Computed values

crystal, functional, energy from the start [eV]
"Si: silicon with 1 O and 1 H added, and 1 Si removed, in charge state −1, structure 29355b", PBEsol, -1.88